{"formula": "CsSrTiI6", "sg": "#1", "xc": "r2SCAN+U+rVV10", "ΔEf [eV per atom]": -1.4}
{"formula": "Ba2CoBr6", "sg": "#14", "xc": "r2SCAN+U+rVV10", "calculated E_gap [eV]": 2.9}
{"formula": "KYSnBr6", "sg": "P-31c", "xc": "HSE06", "calculated E_gap [eV]": 4.4}
{"formula": "Mg2NbPd8", "sg": "#12", "xc": "r²SCAN", "zz component of the Mg electric-field-gradient tensor in its principal axis system [×10²¹ V/m²]": -0.42, "asymmetry parameter of the electric field gradient at Mg": 0.46, "absolute value of the nuclear quadrupole coupling constant of magnesium [MHz]": 2.02, "Mg NQR frequency ν_NQR (highest line) [MHz]": 0.583, "zz component of the Nb electric-field-gradient tensor in its principal axis system [×10²¹ V/m²]": 1.25, "asymmetry parameter of the electric field gradient at Nb": 0.51}
{"formula": "BiScRuO6", "sg": "#163", "xc": "r²SCAN", "Ru spin moment magnitude (with SOC) [Bohr magnetons]": 1.31, "total spin magnetic moment with spin-orbit coupling [μB per formula unit]": 2.18}
{"formula": "NiAu2Ga2", "sg": "#11", "xc": "r²SCAN", "intraband plasma frequency [eV]": 5.31, "√⟨v_F²⟩ [×10⁵ m/s]": 7.09, "resistivity–mean free path product (ρλ) [×10⁻¹⁶ Ω m²]": 13.0, "minimum plasma frequency [eV]": 4.13, "highest plasma frequency ωp in any direction [eV]": 6.26, "product of resistivity and electron mean free path along the most favourable axis [×10⁻¹⁶ Ω m²]": 9.81}
{"formula": "C6H10Br4FeN2", "sg": "#11", "xc": "HSE06", "calculated Eg (direct) [eV]": 0.89}
{"formula": "Ca4Co2NiC5", "sg": "C2/m", "xc": "r²SCAN", "C46 [GPa]": -2.2}
{"formula": "BaYCuS3", "sg": "#63", "xc": "r²SCAN", "effective mass of electrons [m_e]": 0.61}
{"formula": "Rb2HgAuCl6", "sg": "#12", "xc": "r2SCAN+rVV10", "electron m* (∥ b) [m_e]": 1.1, "effective electron mass at 21° to the ab-plane normal [m_e]": 5.0, "electron effective mass me* at 2° to [10−1] [m_e]": 23}
{"formula": "Na3MnH7", "sg": "#42", "xc": "HSE06", "maximum absolute site-projected moment within Mn spheres [Bohr magnetons]": 0.87}
{"formula": "Mg2NiRuGe2", "sg": "Ibam", "xc": "r²SCAN", "unscreened free-carrier plasma energy ħω_p [eV]": 3.24, "smallest eigenvalue of the unscreened plasma frequency tensor [eV]": 2.58, "position of the lowest plasmon resonance [eV]": 17.35, "Q_LSP (−ε′/ε″) at 633 nm": 0.05, "total solar absorptance of an opaque surface [%]": 48, "luminous transmittance T_lum for a 10 nm thin film [%]": 34}
{"formula": "RbSb2Cl7", "sg": "#2", "xc": "r2SCAN+rVV10", "energy separation ΔE to the next valence band [eV]": 0.01}
{"formula": "Ac2Fe3CoSi4", "sg": "#115", "xc": "r²SCAN", "zz component of the Ac electric-field-gradient tensor in its principal axis system [×10²¹ V/m²]": -23.0, "asymmetry parameter of the electric field gradient at Ac": 0.10, "zz component of the Co electric-field-gradient tensor in its principal axis system [×10²¹ V/m²]": 1.07, "asymmetry parameter of the electric field gradient at Co": 0.75, "absolute value of the nuclear quadrupole coupling constant of cobalt [MHz]": 10.9, "Co NQR frequency ν_NQR (highest line) [MHz]": 2.19}
{"formula": "Mn2PtCu", "sg": "#119", "xc": "r²SCAN", "mean atomic volume [Å³ per atom]": 14}
{"formula": "CBrF3", "sg": "#14", "xc": "r2SCAN+rVV10", "C46 [GPa]": -1.9}
{"formula": "HfSnGe2O7", "sg": "#5", "xc": "r²SCAN", "density-of-states mass of conduction electrons [m_e]": 2.2, "CB effective density of states at 300 K [per cm³]": 8.4e+19, "gap to the next-higher conduction band [eV]": 0.79, "hole effective mass [m_e]": 2.5, "effective hole mass for density of states calculations [m_e]": 5.2, "effective valence band density of states (300 K) [per cm³]": 3e+20}
{"formula": "BiScS3", "sg": "#161", "xc": "r2SCAN shifted to the HSE06 gap", "ordinary refractive index at 589 nm": 3.39, "refractive index nc at 589 nm": 3.23}
{"formula": "SrIr6Si4", "sg": "P-6m2", "xc": "r²SCAN", "B0 [GPa]": 240}
{"formula": "Rb2TlNpF8", "sg": "#119", "xc": "r2SCAN+U", "mean atomic volume [Å³ per atom]": 19}
{"formula": "ErPdSn", "sg": "P-62m", "case": "119Sn Mössbauer spectrum", "xc": "r²SCAN", "Sn Mössbauer isomer shift with respect to CaSnO3 or SnO2 [mm/s]": 1.68, "quadrupole splitting (QS) at the Sn site [mm/s]": -0.80, "zz component of the Sn electric-field-gradient tensor in its principal axis system [×10²¹ V/m²]": 9.03, "asymmetry parameter of the electric field gradient at Sn": 0.62}
{"formula": "KRuAsO6", "sg": "#149", "xc": "r²SCAN", "mean atomic volume [Å³ per atom]": 14}
{"formula": "AuS", "sg": "#12", "xc": "r2SCAN+rVV10", "average Bader charge of Au [e]": 0.27, "average Bader charge of S [e]": -0.27}
{"formula": "Sr2Zn2Sn3", "sg": "#63", "xc": "r²SCAN", "intraband plasma frequency [eV]": 2.67, "√⟨v_F²⟩ [×10⁵ m/s]": 4.99, "resistivity–mean free path product (ρλ) [×10⁻¹⁶ Ω m²]": 40.9, "minimum plasma frequency [eV]": 1.81, "highest plasma frequency ωp in any direction [eV]": 3.61, "product of resistivity and electron mean free path along the most favourable axis [×10⁻¹⁶ Ω m²]": 24.4}